Formula, Space group, Method, Formation energy [eV per atom]
Sc2HfAuN, P4/mmm, DFT (r2SCAN), -1.23
YRhBC, P4/nmm, DFT (r2SCAN), -0.63
YSc3Ni2, C2/m, DFT (r2SCAN), -0.22
TiNb6Mn2, C2/m, DFT (r2SCAN), 0.04
Rb2GdTmO4, P-3m1, DFT (r2SCAN), -2.94
LiTaF6, R-3, DFT (r2SCAN), -3.49
MnRhPd2, P4/mmm, DFT (r2SCAN), -0.24
Sr2ZnOsO6, I4/m, DFT (r2SCAN), -2.15